Calculated properties

tetragonal IrFe2O6 (space group P42/mnm, no. 136) was studied in r²SCAN+U, where its mean Bader basin volume V_Bader of Fe equals 7.4 Å3, its mean Bader basin volume V_Bader of Ir equals 10.7 Å3 and its mean Bader basin volume V_Bader of O equals 11.4 Å3. tetragonal Sn2Ag6Ba (space group P4/mmm, no. 123) was studied in r2SCAN meta-GGA, where its mean Bader basin volume V_Bader of Ba equals 28.2 Å3, its mean Bader basin volume V_Bader of Ag equals 20.2 Å3 and its mean Bader basin volume V_Bader of Sn equals 28.2 Å3. monoclinic AlPd2Zr2 (space group C2/c, no. 15) was studied in r2SCAN meta-GGA, where its mean Bader basin volume V_Bader of Zr equals 15.4 Å3, its mean Bader basin volume V_Bader of Pd equals 22.7 Å3 and its mean Bader basin volume V_Bader of Al equals 14.2 Å3. Within r2SCAN meta-GGA, trigonal AlInPt4Sc2 (space group P-3m1, no. 164) is found to have a mean Bader basin volume V_Bader of Sc of 10.7 Å3, a mean Bader basin volume V_Bader of Pt of 24.5 Å3, a mean Bader basin volume V_Bader of In of 16.3 Å3 and a mean Bader basin volume V_Bader of Al of 7.4 Å3. Within r²SCAN+U+rVV10, trigonal ScMnAgBr6 (space group P-31c, no. 163) is found to have a mean Bader basin volume V_Bader of Ag of 20.2 Å3, a mean Bader basin volume V_Bader of Mn of 12.1 Å3, a mean Bader basin volume V_Bader of Sc of 10.3 Å3 and a mean Bader basin volume V_Bader of Br of 33.8 Å3. Within r²SCAN+rVV10, C2H6AlBr3Te (space group Pbcm) is found to have a mean Bader basin volume V_Bader of Al of 5.9 Å3, a mean Bader basin volume V_Bader of C of 12.2 Å3, a mean Bader basin volume V_Bader of H of 6.3 Å3, a mean Bader basin volume V_Bader of Te of 34.9 Å3 and a mean Bader basin volume V_Bader of Br of 40.6 Å3. Within r2SCAN meta-GGA, orthorhombic Rh2PdTe2 (space group Ibam, no. 72) is found to have a mean Bader basin volume V_Bader of Pd of 16.4 Å3, a mean Bader basin volume V_Bader of Rh of 17.4 Å3 and a mean Bader basin volume V_Bader of Te of 21.1 Å3. Within r²SCAN+rVV10, triclinic C8H6O6Pb (space group P-1, no. 2) is found to have a mean Bader basin volume V_Bader of Pb of 21.8 Å3, a mean Bader basin volume V_Bader of H of 3.4 Å3, a mean Bader basin volume V_Bader of C of 8.2 Å3 and a mean Bader basin volume V_Bader of O of 15.8 Å3. Within r2SCAN meta-GGA, orthorhombic yttrium dititanate (Y2Ti2O7) (space group Cmc21, no. 36) is found to have a mean Bader basin volume V_Bader of Y of 12.6 Å3, a mean Bader basin volume V_Bader of Ti of 7.0 Å3 and a mean Bader basin volume V_Bader of O of 13.0 Å3. Within r2SCAN meta-GGA, orthorhombic Al2MnTi (space group Cmcm, no. 63) is found to have a mean Bader basin volume V_Bader of Ti of 12.2 Å3, a mean Bader basin volume V_Bader of Mn of 22.5 Å3 and a mean Bader basin volume V_Bader of Al of 14.0 Å3. orthorhombic VCa2N3 (space group Cmc21, no. 36) was studied in r2SCAN meta-GGA, where its mean Bader basin volume V_Bader of Ca equals 13.2 Å3, its mean Bader basin volume V_Bader of V equals 8.1 Å3 and its mean Bader basin volume V_Bader of N equals 18.6 Å3. orthorhombic IrMnCr2N (space group Pmm2, no. 25) was studied in r2SCAN meta-GGA, where its mean Bader basin volume V_Bader of Cr equals 9.6 Å3, its mean Bader basin volume V_Bader of Mn equals 9.7 Å3, its mean Bader basin volume V_Bader of Ir equals 22.3 Å3 and its mean Bader basin volume V_Bader of N equals 9.0 Å3. rhombohedral Cu4ScP2 (space group R-3m, no. 166) was studied in r2SCAN meta-GGA, where its mean Bader basin volume V_Bader of Sc equals 10.8 Å3, its mean Bader basin volume V_Bader of Cu equals 11.4 Å3 and its mean Bader basin volume V_Bader of P equals 18.6 Å3. orthorhombic InIr5Ta4 (space group Pmmm, no. 47) was studied in r2SCAN meta-GGA, where its mean Bader basin volume V_Bader of Ta equals 12.7 Å3, its mean Bader basin volume V_Bader of Ir equals 19.1 Å3 and its mean Bader basin volume V_Bader of In equals 14.4 Å3. rhombohedral Zn2Cd2NaP3 (space group R-3m, no. 166) was studied in r2SCAN meta-GGA, where its mean Bader basin volume V_Bader of Na equals 9.4 Å3, its mean Bader basin volume V_Bader of Cd equals 20.5 Å3, its mean Bader basin volume V_Bader of Zn equals 16.6 Å3 and its mean Bader basin volume V_Bader of P equals 27.8 Å3. Within r²SCAN+rVV10, monoclinic HgAgS (space group C2/m, no. 12) is found to have a mean Bader basin volume V_Bader of Ag of 20.7 Å3, a mean Bader basin volume V_Bader of Hg of 25.4 Å3 and a mean Bader basin volume V_Bader of S of 23.0 Å3.